DFT results

| Crystal | System | Method | Remark | Result |
|---|---|---|---|---|
| amorphous InGaZnO4 of low density (5.53 g/cm³) | Zn atom (bonded to 4 O; 3.03 Å from the defect) at an O vacancy holding one H (charge -1; as H on metal; the missing O was bonded to 1 In, 2 Ga and 1 Zn; nearest metals Ga at 1.8 Å, In at 2.5 Å, Ga at 2.5 Å, Zn at 2.7 Å and Zn at 2.9 Å) | DFT-r2SCAN | such values missed their lab check; a learned potential made the glass; it may ionize in a larger cell; metals trap two of the electrons, and in HSE06 such forms are almost never as stable as charge +1; includes a lasting rearrangement of the glass | quadrupole coupling C_Q of ⁶⁷Zn -22.2 MHz; field-gradient asymmetry η 0.64 |
| α-cristobalite SiO2(101) with 4.9 single silanols per nm² | reaction O-Hf(NEtMe)3* + H2O2 → O-Hf(NEtMe)2(OOH)* + HNEtMe (co-reactant's ligand exchange; following O-H* + Hf(NEtMe)4 → O-Hf(NEtMe)3* + HNEtMe; the grafted Hf is bonded to one O and one OH of the surface), 1.63 nm² cell | HSE06-D3(BJ)//r2SCAN+rVV10 | r2SCAN+rVV10 missed its lab check on barriers; a barrierless path may exist | activation barrier (from the adsorbed state) 0.23 eV; transition-state energy (relative to the separated reactants) -0.52 eV; reverse barrier (from the adsorbed products) 0.64 eV; overall barrier (largest rise from any state to a later one, desorption included) 0.61 eV |